First-principles data

With r2SCAN meta-GGA, we obtain for Au4BaIn2Mg [R-3m] a permittivity at 633 nm (ε1) of -5.5 and a permittivity at 633 nm (ε2) of 23. Calculations on Al4GaRh5 [P4/mmm] with r2SCAN meta-GGA yield a permittivity at 633 nm (ε1) of 1.6 and a permittivity at 633 nm (ε2) of 14. Calculations on Sr2Sn2AsP [P4mm] with r2SCAN+rVV10 yield a permittivity at 633 nm (ε1) of 6.1 and a permittivity at 633 nm (ε2) of 10. With r2SCAN meta-GGA, we obtain for Al2Pt3 [P-3m1] a permittivity at 633 nm (ε1) of -8.2 and a permittivity at 633 nm (ε2) of 18. Calculations on MoNi6Cu [P4/mmm] with r2SCAN meta-GGA yield a permittivity at 633 nm (ε1) of -13 and a permittivity at 633 nm (ε2) of 39. With r2SCAN meta-GGA, we obtain for MoRu3V12 [P4/mmm] a permittivity at 633 nm (ε1) of -1.8 and a permittivity at 633 nm (ε2) of 35. Calculations on CoIr3Si4Zr2 [P-4m2] with r2SCAN meta-GGA yield a permittivity at 633 nm (ε1) of 1.4 and a permittivity at 633 nm (ε2) of 21. With r2SCAN meta-GGA, we obtain for Cu2ScSi2Y [P-3m1] a permittivity at 633 nm (ε1) of -3.9 and a permittivity at 633 nm (ε2) of 16. Calculations on MgMnNi2C [P4/mmm] with r2SCAN meta-GGA yield a permittivity at 633 nm (ε1) of -0.30 and a permittivity at 633 nm (ε2) of 22. Calculations on BS2Sc4Se [I-4m2] with r2SCAN meta-GGA yield a permittivity at 633 nm (ε1) of 3.0 and a permittivity at 633 nm (ε2) of 8.5. With r2SCAN meta-GGA, we obtain for As4Cu2Sr3 [C2/m] a permittivity at 633 nm (ε1) of 8.0 and a permittivity at 633 nm (ε2) of 13. Calculations on Ti8C3As2N3 [P-3m1] with r2SCAN meta-GGA yield a permittivity at 633 nm (ε1) of -5.4 and a permittivity at 633 nm (ε2) of 18. Calculations on PdSbF6 [Fm-3m] with r2SCAN meta-GGA yield a permittivity at 633 nm (ε1) of 0.78 and a permittivity at 633 nm (ε2) of 0.49. Calculations on Ba2CuNi3Si2 [P3m1] with r2SCAN meta-GGA yield a permittivity at 633 nm (ε1) of -2.1 and a permittivity at 633 nm (ε2) of 12. Calculations on Fe2AlB2 [P4/mbm] with r2SCAN meta-GGA yield a permittivity at 633 nm (ε1) of 4.4 and a permittivity at 633 nm (ε2) of 21. With r2SCAN+rVV10, we obtain for InSb2Se [R3m] a permittivity at 633 nm (ε1) of 14 and a permittivity at 633 nm (ε2) of 22.